Q: What does LDA give for a two-dimensional crystal of Te2Ti (+2.4% biaxial strain in its plane)?
A: The work function φ is 5.12 eV.